DFT results

r2SCAN+rVV10 gives one Pb atom on free-standing monolayer h-BN with a four-atom hole (one N and its three neighbours) whose 6 rim atoms each carry one H (where it lands) a Bader charge on the Pb atom of 0.01 e, an atomic moment of lead by Hirshfeld analysis of 1.70 Bohr magnetons, a net spin moment of 2 Bohr magnetons and a minimum Pb–N distance of 2.69 Å.